Relaxed structures from a DFT study of interstitial Ni at the P core of the 90° Shockley partial in GaP (F-43m)

They can include metastable forms and reference structures, such as a clean host or a free molecule. Learned potentials proposed many of the starting structures, and made any amorphous part.

The defect in the dipole's cell (Ga288NiP288, charge -2), relaxed in r2SCAN:
577
Lattice="18.8726 -18.9398 0.0166 21.1277 18.9398 -0.0294 0 0 15.4207" pbc="T T T"
P 19.647 -16.177 0.02
Ga 21.849 -15.383 0.019
P 15.086 -13.001 0.016
P 21.749 -13.021 0.012
Ga 17.311 -12.216 0.017
P 10.563 -9.862 0.022
P 17.279 -9.849 0.012
Ga 19.506 -9.067 0.009
P 26.118 -6.755 -0.001
P 19.537 -6.703 0.007
Ga 28.328 -6.011 0.015
Ga 8.265 -5.879 0.019
Ga 15.095 -5.896 0.003
Ga 21.764 -5.913 0.003
P 28.371 -3.69 0.004
P 21.881 -3.55 -0.001
P 34.789 -3.576 0.035
P 8.176 -3.517 0.018
Ga 3.657 -2.756 0.02
Ga 17.488 -2.75 0.001
P 17.824 -0.401 0
Ga 1.066 0.398 0.027
Ga 34.491 0.374 0.004
P 34.111 2.739 -0.008
P 20.339 2.763 -0.005
P 13.818 2.893 -0.006
Ga 16.008 3.619 0.001
Ga 22.588 3.556 -0.009
Ga 36.318 3.572 -0.009
P 29.447 5.846 0.014
P 22.69 5.919 -0.004
P 16.076 5.962 0.005
Ga 18.281 6.736 -0.003
Ga 24.938 6.689 0
Ga 31.692 6.675 0.012
P 11.669 9.061 -0.013
P 18.294 9.089 0.002
P 24.962 9.061 -0.002
Ga 13.871 9.85 0.025
Ga 20.506 9.875 -0.005
Ga 27.199 9.856 0.007
P 20.462 12.234 -0.005
P 27.167 12.229 -0.004
Ga 16.021 13.012 0.009
Ga 22.678 13.021 -0.009
P 22.569 15.381 -0.013
Ga 18.098 16.175 -0.004
Ga 30.542 -2.821 0.101
P 3.312 -0.401 0.076
Ga 7.598 0.392 0.053
Ga 29.461 3.437 0.061
P 13.832 12.197 0.061
P 30.227 -0.553 0.176
Ga 13.386 0.595 0.235
Ga 11.164 0.59 1.297
Ni 31.551 0.644 1.486
P 11.768 -3.427 1.792
P 10.558 2.836 1.829
P 16.331 -16.165 1.948
Ga 18.542 -15.373 1.95
P 18.434 -13.011 1.943
P 25.048 -12.981 1.916
Ga 13.922 -12.244 1.946
Ga 20.647 -12.228 1.939
P 13.917 -9.856 1.937
P 20.607 -9.867 1.935
P 27.223 -9.856 1.914
Ga 16.157 -9.061 1.941
Ga 22.819 -9.078 1.933
Ga 29.446 -9.12 1.928
P 29.432 -6.79 1.93
P 16.191 -6.689 1.943
P 22.834 -6.724 1.932
P 9.449 -6.634 1.941
Ga 25.048 -5.957 1.926
Ga 18.436 -5.909 1.937
Ga 11.707 -5.815 1.877
P 25.116 -3.603 1.923
P 18.558 -3.545 1.94
Ga 27.33 -2.874 1.918
Ga 14.117 -2.694 1.905
Ga 20.805 -2.747 1.925
P 27.513 -0.515 1.917
P 21.117 -0.394 1.913
P 33.411 -0.382 1.925
Ga 23.383 0.398 1.857
Ga 37.775 0.41 1.917
P 4.08 2.763 1.929
P 17.044 2.767 1.926
P 23.704 2.751 1.91
Ga 32.887 3.383 1.946
Ga 26.003 3.491 1.908
Ga 6.248 3.612 1.894
Ga 19.26 3.563 1.925
Ga 12.72 3.679 1.899
P 32.828 5.827 1.92
P 19.363 5.925 1.924
P 26.067 5.876 1.919
P 12.768 6.005 1.923
Ga 28.33 6.65 1.946
Ga 8.375 6.747 1.875
Ga 14.981 6.736 1.93
Ga 21.587 6.717 1.923
P 14.982 9.079 1.941
P 21.615 9.081 1.923
P 28.341 9.051 1.932
Ga 17.184 9.871 1.928
Ga 23.844 9.87 1.923
P 17.139 12.223 1.928
P 23.812 12.237 1.921
Ga 19.34 13.017 1.922
Ga 26.042 13.042 1.925
P 19.23 15.372 1.915
Ga 21.423 16.172 1.912
P 21.131 18.534 1.916
Ga 9.444 -9.034 1.952
Ga 31.606 -5.933 2.009
P 4.827 -3.531 1.954
Ga 7.058 -2.685 1.984
Ga 33.705 -2.709 1.958
P 14.632 -0.379 1.978
Ga 4.459 0.407 1.987
Ga 16.827 0.403 1.951
P 30.604 2.582 1.972
P 31.544 -3.582 2.082
P 6.744 -0.328 2.105
Ga 29.657 0.142 2.498
P 11.316 -0.347 3.523
Ga 26.116 -9.114 3.846
P 12.809 -6.632 3.837
P 28.301 -3.774 3.849
Ga 10.753 -2.641 3.771
P 24.308 -0.42 3.85
Ga 26.503 0.363 3.802
Ga 34.523 0.41 3.775
P 13.747 2.77 3.814
P 20.348 2.765 3.85
P 7.289 2.89 3.843
Ga 15.954 3.555 3.848
Ga 22.596 3.555 3.837
Ga 9.485 3.662 3.773
P 22.7 5.923 3.844
P 9.474 6.001 3.797
Ga 24.948 6.703 3.838
Ga 31.694 6.657 3.837
Ga 11.678 6.756 3.849
P 24.981 9.082 3.845
Ga 27.224 9.892 3.85
P 20.455 12.222 3.848
P 27.221 12.284 3.846
Ga 22.669 13.012 3.847
P 22.554 15.371 3.842
Ga 18.133 16.181 3.848
P 19.657 -16.174 3.877
Ga 21.86 -15.38 3.876
P 15.091 -13.004 3.87
P 21.751 -13.022 3.867
Ga 17.315 -12.219 3.869
Ga 23.953 -12.231 3.858
P 10.561 -9.875 3.872
P 17.281 -9.855 3.865
P 23.907 -9.88 3.858
Ga 19.507 -9.073 3.863
Ga 12.792 -9.028 3.855
P 26.107 -6.778 3.853
P 19.536 -6.711 3.861
Ga 28.328 -6.088 3.855
Ga 15.074 -5.871 3.869
Ga 21.758 -5.92 3.858
Ga 8.337 -5.774 3.874
P 21.864 -3.561 3.856
P 34.83 -3.576 3.853
P 15.169 -3.5 3.877
P 8.357 -3.36 3.879
Ga 3.635 -2.765 3.871
Ga 24.088 -2.779 3.85
Ga 17.459 -2.735 3.866
P 3.314 -0.405 3.872
P 17.809 -0.386 3.916
P 36.761 -0.399 3.865
Ga 1.087 0.403 3.857
Ga 13.525 0.392 3.887
Ga 20.061 0.408 3.867
P 27.1 2.678 3.859
P 34.117 2.751 3.874
Ga 29.489 3.381 3.9
Ga 36.328 3.572 3.85
P 29.448 5.806 3.883
P 16.047 5.917 3.854
Ga 18.259 6.707 3.85
P 11.67 9.089 3.853
P 18.283 9.066 3.85
Ga 13.88 9.849 3.866
Ga 20.496 9.862 3.85
P 13.854 12.189 3.885
Ga 16.039 13.012 3.856
Ga 30.423 -2.917 4.066
Ga 7.735 0.583 4.104
P 29.793 -0.658 4.757
Ga 9.953 0.581 5.168
P 27.714 -0.639 5.563
P 33.478 -0.439 5.694
P 10.528 2.827 5.683
Ga 12.729 3.584 5.749
Ga 8.378 6.737 5.74
P 16.335 -16.169 5.813
Ga 18.547 -15.375 5.81
P 18.432 -13.013 5.801
P 25.046 -12.98 5.799
Ga 13.953 -12.213 5.793
Ga 20.648 -12.23 5.797
P 20.606 -9.869 5.793
P 27.224 -9.86 5.775
P 13.926 -9.837 5.783
Ga 16.165 -9.058 5.79
Ga 22.818 -9.081 5.784
Ga 29.439 -9.111 5.798
Ga 9.442 -9.038 5.795
P 29.432 -6.777 5.802
P 16.199 -6.692 5.785
P 22.832 -6.728 5.786
P 9.447 -6.639 5.799
Ga 25.049 -5.974 5.783
Ga 31.64 -6.026 5.844
Ga 18.441 -5.912 5.788
Ga 11.702 -5.818 5.782
P 4.804 -3.557 5.791
P 18.562 -3.552 5.784
P 25.1 -3.627 5.786
P 11.754 -3.426 5.781
Ga 27.309 -2.946 5.77
Ga 20.805 -2.753 5.785
Ga 33.745 -2.802 5.779
Ga 7.02 -2.699 5.788
Ga 14.074 -2.673 5.826
P 21.107 -0.399 5.797
Ga 4.302 0.397 5.832
Ga 16.671 0.411 5.837
Ga 23.326 0.419 5.785
Ga 37.827 0.414 5.773
P 4.073 2.767 5.792
P 17.023 2.765 5.782
P 23.684 2.766 5.774
Ga 25.967 3.537 5.753
Ga 32.96 3.544 5.799
Ga 6.251 3.612 5.793
Ga 19.252 3.553 5.774
P 12.758 5.939 5.761
P 19.358 5.919 5.777
P 26.053 5.906 5.773
P 32.851 5.914 5.782
Ga 14.964 6.714 5.78
Ga 21.585 6.708 5.771
Ga 28.317 6.67 5.782
P 14.976 9.065 5.79
P 21.612 9.072 5.775
P 28.336 9.063 5.779
Ga 17.183 9.851 5.777
Ga 23.841 9.857 5.772
P 17.148 12.203 5.772
P 23.804 12.222 5.772
Ga 19.346 13.011 5.779
Ga 26.031 13.023 5.768
P 19.243 15.368 5.774
Ga 21.438 16.175 5.777
P 21.191 18.543 5.783
P 31.613 -3.69 5.907
P 6.489 -0.383 5.862
P 14.378 -0.32 5.945
P 30.724 2.691 5.89
Ga 31.324 0.403 6.194
P 9.8 -0.372 7.374
Ga 10.399 -2.666 7.62
P 24.492 -0.408 7.638
Ga 26.79 0.376 7.581
Ga 34.536 0.36 7.607
Ga 9.5 3.63 7.627
P 19.662 -16.174 7.74
Ga 21.86 -15.375 7.735
P 15.078 -13.011 7.728
P 21.759 -13.012 7.725
Ga 17.308 -12.221 7.728
Ga 23.953 -12.188 7.715
P 10.558 -9.859 7.731
P 17.275 -9.853 7.723
P 23.924 -9.838 7.713
Ga 12.799 -9.05 7.713
Ga 19.505 -9.07 7.72
Ga 26.141 -9.07 7.703
P 12.836 -6.671 7.691
P 19.536 -6.705 7.719
P 26.157 -6.719 7.71
Ga 28.379 -5.965 7.726
Ga 8.264 -5.878 7.726
Ga 15.093 -5.897 7.715
Ga 21.764 -5.915 7.715
P 21.876 -3.55 7.714
P 28.439 -3.604 7.719
P 34.832 -3.632 7.703
P 8.175 -3.517 7.727
P 15.216 -3.536 7.71
Ga 3.663 -2.758 7.735
Ga 17.483 -2.75 7.716
Ga 24.106 -2.758 7.706
P 17.815 -0.4 7.718
P 36.758 -0.415 7.69
Ga 20.041 0.412 7.708
P 27.111 2.723 7.662
P 34.096 2.714 7.725
P 7.341 2.776 7.699
P 20.335 2.767 7.707
P 13.817 2.892 7.703
Ga 16.006 3.62 7.708
Ga 22.583 3.563 7.701
Ga 36.318 3.562 7.713
P 22.687 5.924 7.705
P 29.436 5.857 7.72
P 9.468 5.971 7.661
P 16.075 5.963 7.709
Ga 11.678 6.717 7.687
Ga 18.281 6.735 7.706
Ga 24.934 6.695 7.704
Ga 31.683 6.683 7.706
P 11.671 9.054 7.696
P 18.294 9.088 7.709
P 24.96 9.065 7.705
Ga 13.88 9.823 7.726
Ga 20.507 9.871 7.706
Ga 27.198 9.856 7.708
P 20.465 12.229 7.707
P 27.166 12.228 7.702
Ga 16.048 12.963 7.702
Ga 22.682 13.017 7.704
P 22.575 15.376 7.704
Ga 18.127 16.157 7.701
P 3.333 -0.401 7.802
Ga 1.097 0.403 7.764
Ga 7.599 0.391 7.764
Ga 29.431 3.462 7.753
P 13.852 12.165 7.76
Ga 30.667 -2.888 7.892
Ga 13.385 0.594 7.945
P 31.28 -0.599 8.419
Ga 11.164 0.588 9.007
P 33.318 -0.59 9.393
P 11.767 -3.425 9.503
P 27.669 -0.463 9.543
P 10.558 2.834 9.538
P 25.048 -12.981 9.628
Ga 20.65 -12.223 9.65
P 13.908 -9.865 9.647
P 20.613 -9.862 9.645
P 27.22 -9.86 9.626
Ga 22.827 -9.068 9.643
Ga 29.441 -9.138 9.636
P 29.429 -6.808 9.642
P 22.852 -6.71 9.64
Ga 18.434 -5.911 9.648
Ga 25.07 -5.935 9.635
Ga 11.706 -5.812 9.587
P 25.158 -3.575 9.627
Ga 33.749 -2.911 9.647
Ga 27.377 -2.822 9.636
Ga 14.116 -2.692 9.618
Ga 20.804 -2.745 9.639
P 21.126 -0.391 9.625
Ga 23.394 0.405 9.583
Ga 37.762 0.408 9.634
P 4.086 2.763 9.643
P 17.042 2.771 9.637
P 23.699 2.759 9.619
Ga 32.841 3.424 9.64
Ga 25.991 3.51 9.623
Ga 6.252 3.612 9.606
Ga 19.257 3.567 9.638
Ga 12.72 3.675 9.609
P 32.796 5.836 9.629
P 19.361 5.93 9.637
P 26.06 5.89 9.627
P 12.769 6.001 9.633
Ga 8.374 6.742 9.586
Ga 14.983 6.726 9.64
Ga 21.586 6.718 9.636
P 21.615 9.081 9.637
P 28.336 9.066 9.638
Ga 17.187 9.86 9.642
Ga 23.844 9.868 9.635
P 17.143 12.212 9.645
P 23.813 12.235 9.635
Ga 19.343 13.009 9.636
Ga 26.043 13.039 9.636
P 19.232 15.366 9.632
Ga 21.426 16.169 9.627
P 21.12 18.531 9.634
P 16.337 -16.169 9.661
Ga 18.551 -15.37 9.662
P 18.434 -13.01 9.653
Ga 13.914 -12.255 9.655
Ga 16.151 -9.068 9.652
Ga 9.441 -9.027 9.661
P 16.188 -6.694 9.654
P 9.448 -6.63 9.65
Ga 31.628 -6.057 9.731
P 4.83 -3.535 9.668
P 18.557 -3.545 9.652
Ga 7.061 -2.686 9.697
P 14.629 -0.377 9.691
Ga 4.472 0.407 9.708
Ga 16.822 0.407 9.667
P 30.486 2.655 9.732
Ga 28.317 6.672 9.654
P 14.986 9.066 9.652
P 31.588 -3.727 9.838
P 6.753 -0.329 9.82
Ga 29.838 0.356 9.994
P 11.315 -0.347 11.234
P 12.81 -6.629 11.547
Ga 10.752 -2.64 11.483
P 24.392 -0.409 11.537
P 36.609 -0.409 11.501
Ga 26.625 0.351 11.475
Ga 34.305 0.379 11.5
P 13.746 2.771 11.526
Ga 36.303 3.549 11.545
Ga 9.486 3.658 11.484
P 9.473 5.995 11.507
P 19.663 -16.175 11.586
Ga 21.864 -15.378 11.586
P 15.073 -13.023 11.578
P 21.751 -13.02 11.577
Ga 17.304 -12.23 11.578
Ga 23.954 -12.228 11.569
P 10.56 -9.863 11.582
P 17.277 -9.862 11.574
P 23.909 -9.876 11.568
Ga 19.506 -9.075 11.572
Ga 26.117 -9.109 11.558
Ga 12.792 -9.024 11.567
P 26.112 -6.77 11.562
P 19.541 -6.711 11.569
Ga 28.333 -6.08 11.566
Ga 15.075 -5.869 11.579
Ga 21.765 -5.914 11.565
Ga 8.337 -5.774 11.586
P 28.327 -3.764 11.55
P 21.882 -3.554 11.559
P 34.823 -3.601 11.604
P 15.17 -3.498 11.587
P 8.359 -3.36 11.591
Ga 3.634 -2.767 11.584
Ga 24.11 -2.764 11.554
Ga 17.46 -2.733 11.577
P 3.31 -0.407 11.583
P 17.815 -0.384 11.626
Ga 1.08 0.401 11.57
Ga 13.523 0.393 11.6
Ga 20.069 0.409 11.58
P 27.084 2.7 11.57
P 34.059 2.737 11.55
P 20.348 2.766 11.56
P 7.291 2.887 11.554
Ga 15.953 3.556 11.561
Ga 22.596 3.555 11.553
P 16.047 5.918 11.57
P 22.701 5.923 11.557
P 29.428 5.867 11.603
Ga 11.677 6.747 11.558
Ga 18.258 6.71 11.566
Ga 24.948 6.704 11.558
Ga 31.683 6.677 11.565
P 11.667 9.078 11.563
P 18.28 9.069 11.571
P 24.981 9.082 11.558
Ga 13.886 9.812 11.587
Ga 20.495 9.861 11.565
Ga 27.222 9.895 11.564
P 13.863 12.141 11.622
P 20.452 12.222 11.566
P 27.221 12.286 11.558
Ga 16.038 12.984 11.58
Ga 22.668 13.01 11.56
P 22.552 15.37 11.557
Ga 18.114 16.174 11.553
Ga 29.413 3.477 11.659
Ga 30.454 -2.907 11.752
Ga 7.739 0.582 11.819
P 29.898 -0.6 12.183
Ga 9.954 0.581 12.882
P 27.841 -0.613 13.236
Ga 37.73 0.402 13.448
P 10.53 2.827 13.396
Ga 8.375 6.732 13.448
P 16.317 -16.172 13.503
Ga 18.536 -15.381 13.508
P 18.426 -13.017 13.508
P 25.044 -12.984 13.509
Ga 13.952 -12.211 13.507
Ga 20.643 -12.231 13.505
P 20.605 -9.869 13.501
P 27.218 -9.866 13.485
P 13.928 -9.835 13.492
Ga 16.167 -9.056 13.5
Ga 22.817 -9.077 13.493
Ga 29.434 -9.117 13.505
Ga 9.443 -9.035 13.514
P 29.418 -6.789 13.513
P 16.202 -6.691 13.493
P 22.836 -6.721 13.493
P 9.449 -6.637 13.511
Ga 25.053 -5.957 13.49
Ga 18.445 -5.91 13.495
Ga 11.704 -5.816 13.494
P 4.804 -3.559 13.502
P 25.123 -3.604 13.485
P 18.57 -3.55 13.491
P 11.756 -3.424 13.492
Ga 27.344 -2.916 13.474
Ga 20.816 -2.751 13.49
Ga 33.697 -2.798 13.52
Ga 7.02 -2.7 13.499
Ga 14.075 -2.672 13.536
P 21.14 -0.399 13.495
P 33.417 -0.439 13.475
Ga 4.301 0.396 13.539
Ga 16.673 0.412 13.546
Ga 23.375 0.406 13.484
P 4.073 2.765 13.502
P 17.024 2.765 13.494
P 23.686 2.76 13.484
Ga 25.964 3.528 13.482
Ga 6.25 3.61 13.503
Ga 12.73 3.585 13.461
Ga 19.253 3.553 13.486
Ga 32.931 3.55 13.511
P 12.757 5.94 13.474
P 19.359 5.919 13.49
P 26.055 5.902 13.49
P 32.851 5.921 13.49
Ga 14.965 6.713 13.5
Ga 21.586 6.707 13.486
Ga 28.312 6.688 13.522
P 14.975 9.061 13.52
P 21.613 9.072 13.489
P 28.333 9.076 13.498
Ga 17.178 9.859 13.499
Ga 23.842 9.855 13.487
P 17.137 12.214 13.509
P 23.805 12.221 13.484
Ga 19.336 13.02 13.491
Ga 26.031 13.022 13.481
P 19.223 15.38 13.488
Ga 21.421 16.178 13.483
P 21.127 18.542 13.462
Ga 31.622 -6.027 13.553
P 31.577 -3.704 13.614
P 6.489 -0.384 13.572
P 30.698 2.728 13.559
P 14.379 -0.319 13.655
Ga 31.24 0.419 13.798
P 9.8 -0.372 15.087
Ga 10.4 -2.666 15.331
Ga 26.877 0.361 15.264
Ga 9.5 3.632 15.338
Ga 23.943 -12.2 15.424
P 23.907 -9.855 15.423
Ga 26.12 -9.094 15.411
Ga 12.802 -9.049 15.425
P 12.838 -6.67 15.401
P 15.22 -3.535 15.418
Ga 24.111 -2.748 15.409
P 24.519 -0.407 15.354
P 36.732 -0.403 15.4
Ga 20.055 0.407 15.405
P 27.132 2.716 15.377
P 7.341 2.777 15.409
P 9.468 5.973 15.371
Ga 11.678 6.724 15.399
